{"compound": "cubic nickel silicide (NiSi₂)", "space_group": "Fm3̄m, #225", "system": "Rhᵢ", "method": "optB86b-vdW on r2SCAN geometries", "remark": "not checked against measurements; it pushes an atom of Ni off its site", "solution energy of Rh relative to bulk Rh [eV]": 0.20}
{"compound": "Nb on Ta's site in amorphous TaB2", "system": "mean over sites", "method": "DFT (r2SCAN)", "remark": "a learned potential made the glass", "net Bader charge of Nb [e]": 1.33, "volume of the Bader basin of Nb [Å³]": 12.2, "magnetic moment of Nb [μ_B]": 0, "d_min(Nb–X), X = any neighbouring atom [Å]": 2.24}
{"compound": "the reaction cyclo[C(CH3)(NCH3)N(CH3)SiH]* → cyclo[C(CH3)(NCH3)N(CH3)Si]* + H* on Ni(111)", "method": "harmonic transition-state theory on rev-vdW-DF2", "remark": "this method missed its lab check on barriers; no saddle was found on the path", "lg(k_fwd/s⁻¹) at 200 °C": 12.9, "lg(k_fwd/s⁻¹) at 300 °C": 13.0, "lg(k_fwd/s⁻¹) at 400 °C": 13.1}
{"compound": "monoclinic HfO₂", "system": "Ta_Hf-Sn_Hf pair, net spin 1 μB at charge 0 and 0 μB at charge -1", "method": "DD-r2SCAN", "remark": "one charge is never the lowest (negative U); such values missed their lab check", "photon energy of vertical emission on electron capture at charge 0, if radiative [eV]": 0.90, "vertical optical ionization energy, electron to the conduction band, initial charge state -1 [eV]": 3.17}
{"compound": "orthorhombic lead zirconium oxide (PbZrO₃)", "space_group": "Pbam, #55", "system": "Hᵢ", "method": "DD-RSH-CAM", "remark": "this charge state isn't settled", "d_min(H–O), q = +1 [Å]": 0.95, "d_min(H–Pb), q = -1 [Å]": 2.07, "d_min(H–Pb), q = -3 [Å]": 2.02}
{"compound": "Si adatom defect on a suspended 1T-PtSe₂ monolayer", "method": "hybrid DFT (HSE06)", "remark": "the same atoms are lower as another defect; such values missed their lab check", "(2+/+) charge transition level above the VBM [eV]": -0.35, "(2+/+) charge transition level below the CBM [eV]": 2.33, "ε(+2/+1) − E_vac [eV]": -6.48, "(+/0) charge transition level above the VBM [eV]": -0.06, "(+/0) charge transition level below the CBM [eV]": 2.04, "ε(+1/0) − E_vac [eV]": -6.20}
{"compound": "substrate-free ZrO₂ film 6 cation layers thick, cut parallel to the (001) plane of the monoclinic P21/c crystal", "system": "2×1 cell, bare, doped with 1 Sr for Zr and 1 O vacancy per 54 Å² cell, dopants in the second cation layer", "method": "r2SCAN+rVV10", "remark": "not checked against measurements; the k-mesh can miss a band edge", "dopant-side surface ionization potential [eV]": 7.09, "ionisation potential of the surface furthest from the dopants [eV]": 8.11, "EA (surface nearest the dopants) [eV]": 2.87, "electron affinity (EA) at the face farther from the dopants [eV]": 3.89, "theoretical bandgap (counting any surface states) [eV]": 4.22}
{"compound": "zinc blende GaP", "system": "Rh_Ga, charge +2, atom: Ga with 4 P at 2.35 to 2.42 Å, 3.8 Å from the defect", "method": "r2SCAN ΔSCF", "remark": "such values missed their lab check, which had only other elements; one k-point can split like atoms by about 0.3 eV", "change in gallium 2p binding energy from its perfect-crystal value [eV]": 0.46, "initial-state Ga 2p binding-energy shift with respect to the pristine crystal [eV]": 0.53, "ΔE_B(Ga 2p) due to final-state effects (vs. the pristine host) [eV]": -0.07}
{"compound": "SiBr₂_ads → SiBr_ads + Br_ads on silicon-terminated Mo₅Si₃(110)", "method": "harmonic transition-state theory on RPBE//rev-vdW-DF2", "lg(k_fwd/s⁻¹) at 200 °C": 6.0, "lg(k_fwd/s⁻¹) at 300 °C": 7.2, "lg(k_fwd/s⁻¹) at 400 °C": 8.0, "log10(k_rev/s⁻¹) at 300 °C, per site at unit coverages": 3.9, "log10 of the reactive sticking coefficient at 300 °C": 0.0}
{"compound": "hydroxyl-terminated α-Al₂O₃(0001) at a bridging OH coverage of 15.3 nm⁻²", "system": "O atom (in a molecule with no bond to the surface; bonded to C; one of 3 alike) of intact adsorbed tricarbonyl(2,3-dimethylbutadiene)ruthenium, coverage 0.73 per nm²", "method": "r2SCAN+rVV10", "r(O-C) [Å]": 1.15, "vertical offset Δz from the highest non-H atom of the pre-adsorption surface [Å]": 6.6}
{"compound": "4H-SiC", "space_group": "P63mc", "system": "Mg on Si's site next to P on Si's site, 4H polytype, charge -1, on the Si site with 4 C at 1.88 to 1.89 Å", "method": "DFT (r2SCAN)", "net Bader charge of one carbon atom located 3.5 Å from the centre of the defect [e]": -2.76, "average Bader charge of 5 Si atoms 4.1 Å from the defect center [e]": 2.74, "net Bader charge of one silicon atom located 4.6 Å from the centre of the defect [e]": 2.75}
{"compound": "cubic GaAs", "system": "Na_Ga, charge -1, spin 1/2, about C3v symmetry, nucleus: Ga with 4 As at 2.45 to 2.46 Å, 4.2 Å from the atom with the most spin, mean of 3 alike", "method": "DD-PBE0 on HSE06 geometries", "remark": "the isotropic part lacks core polarization", "gallium-69 contact hyperfine constant [MHz]": -7.45, "Ga-69 dipolar hyperfine constant A_dip (A∥ = A_iso + 2A_dip) [MHz]": -0.33}
{"compound": "amorphous In₂O₃", "system": "In atom (bonded to 4 O; to 5 O without the defect; 2.31 Å from the defect) at an O vacancy with one H 2.6 Å away (charge -1; as H on metal; the missing O was bonded to 4 In; the metals nearest to the vacant site are In at 1.8 Å, In at 2.1 Å, In at 2.3 Å, In at 3.0 Å and In at 3.9 Å)", "method": "LAK on r2SCAN geometries", "remark": "such values missed their lab check, which had only other elements; a learned potential made the glass; it may ionize in a larger cell; metals trap two of the electrons, and in HSE06 such forms are almost never as stable as charge +1", "¹¹⁵In quadrupole coupling C_Q (eQV_zz/h) [MHz]": -147}
{"compound": "cubic NiAl intermetallic", "space_group": "Pm3̄m, #221", "system": "under a constant hydrostatic tension of 2 GPa, in tension along [100], other stresses relaxed, stress and strain counted from the hydrostatic state", "method": "DFT (r2SCAN)", "remark": "past the first instability in r2SCAN", "lowest vibrational frequency of a small supercell strained 40% in tension (rigid translations removed, imaginary shown as negative) [THz]": -1.34, "lowest vibrational frequency of a small supercell strained 42.5% in tension (rigid translations removed, imaginary shown as negative) [THz]": -2.17, "lowest vibrational frequency of a small supercell strained 47.5% in tension (rigid translations removed, imaginary shown as negative) [THz]": -3.90, "lowest vibrational frequency of a small supercell strained 52.5% in tension (rigid translations removed, imaginary shown as negative) [THz]": -4.61}
{"compound": "aqueous PAA/HF oxidation of the edge Si(OH)F-Si bond on an H-terminated Si10 cage representing Si(100)", "system": "3 further explicit waters, etchant at 1 mol/L, its parts already together, multistep oxidation", "method": "LC-ωPBE-D3(BJ)/SMD//B3LYP-D4", "remark": "this method missed its lab check", "ΔG(separated reactants → reactant complex) at 25 °C [kJ/mol]": 14.2, "Gibbs energy change from the separated reactants to the first intermediate (adduct) at 25 °C [kJ/mol]": 45.1, "ΔG of the second intermediate vs. separated reactants (adduct, 25 °C) [kJ/mol]": 33.1, "Gibbs energy of the third transition state relative to the separated reactants (Si-O forms, Si-Si breaks, O-O breaks and 4 H transfers, 25 °C) [kJ/mol]": 76.2, "relative Gibbs energy of the post-reaction complex (25 °C, separated reactants as zero) [kJ/mol]": -509.7}
{"compound": "breaking of the germanium-germanium bond in Ge(GeH₃)₂(OH)-GeH₃ (a molecular model of germanium) by the NH₂O⁻ ion in water", "system": "3 further explicit waters, etchant at 1 mol/L, associative path", "method": "ωB97M-V/C-PCM//B3LYP-D4", "remark": "this method missed its lab check; no saddle was found, so a constrained structure stands in for it", "relative Gibbs energy of TS2 (Ge-Ge cleavage, 25 °C, separated reactants = 0) [kJ/mol]": 50.1}